Computed values

[r²SCAN] monoclinic Rb₄K₂Hg₂O [C2/m]: net spin moment = 0.05 Bohr magnetons per atom
[r²SCAN] cubic Ti₆PtAu [Pm-3]: net spin moment = 0.00 Bohr magnetons per atom